Q: What does PBEsol give for SrNaSCl (space group R3m)?
A: The long-wavelength refractive index (mean over directions) is 1.885 and the birefringence (extraordinary less ordinary index) is -0.089.

Task: estimate the PBEsol result for Al2InScN4 (space group I-4).
Answer: long-wavelength refractive index (mean over directions) 2.451 and birefringence (extraordinary less ordinary index) -0.054

Task: estimate the PBEsol result for NiTiGe half-Heusler.
Answer: long-wavelength refractive index (mean over directions) 4.657 and birefringence (extraordinary less ordinary index) 0.000

Q: What does PBEsol give for Ba3SSe2 (space group Immm)?
A: The long-wavelength refractive index (mean over directions) is 2.311.

Task: estimate the PBEsol result for AlLiC2O6 (space group R-3).
Answer: long-wavelength refractive index (mean over directions) 1.704 and birefringence (extraordinary less ordinary index) -0.222

Q: What does PBEsol give for VY2PO8 (space group I-4m2)?
A: The long-wavelength refractive index (mean over directions) is 1.959 and the birefringence (extraordinary less ordinary index) is 0.179.

Q: What does PBEsol give for HfGeSi2O8 (space group Immm)?
A: The long-wavelength refractive index (mean over directions) is 2.053.

Task: estimate the r2SCAN result for Sr3PBr3 (space group Pm-3m) (on the lattice of Ca3PBr3) (remark: doubtful: two programs disagree under PBEsol).
Answer: long-wavelength refractive index (mean over directions) 2.176

Q: What does r2SCAN give for AlMg2AgSe4 (space group I-42m)?
A: The long-wavelength refractive index (mean over directions) is 2.246 and the birefringence (extraordinary less ordinary index) is -0.056.

Q: What does PBEsol give for InScO3 (space group R-3)?
A: The long-wavelength refractive index (mean over directions) is 2.184.

Task: estimate the PBEsol result for CuLuO2 (space group R-3m).
Answer: long-wavelength refractive index (mean over directions) 2.281 and birefringence (extraordinary less ordinary index) -0.155

Task: estimate the PBEsol result for InAgSiS4 (space group I-4).
Answer: long-wavelength refractive index (mean over directions) 2.601